Computed values

We ran PET-MAD-S 1.6 (machine-learned potential) on Cd₂Be₂STe₃ [Pmm2] and found that its formation energy is -0.55 eV per atom.
When Y₂NiZn intermetallic [P4/mmm] is calculated with optB86b-vdW, the formation energy is -0.41 eV per atom.